First-principles data

N12 gives Cd substituting for Na (site 1 of 2) in Na2NiGaF7 (Imma) (1 in 8) (remark: not the ground state; doubtful: the moment doesn't fit the electron count, so bands are partly filled on this k-mesh) a total spin magnetic moment of the cell of 7.549 Bohr magnetons and a largest atomic spin magnetic moment of 1.603 Bohr magnetons.